Calculated properties

crystal & symmetry & case & theory & quadrupole coupling eQVzz/h of ¹⁷O [MHz] & net spin on the atom (in its Voronoi cell) [electrons] \\
\hline
α-Al2O3 & R-3c & Ni on Al's site, charge -2, spin 1/2, about C1 symmetry, nucleus: O with 3 Al at 1.79 to 1.88 Å and 1 Ni at 1.97 Å, 1.97 Å from the atom with the most spin & r2SCAN on HSE06 geometries & 1.70 & 0.025 \\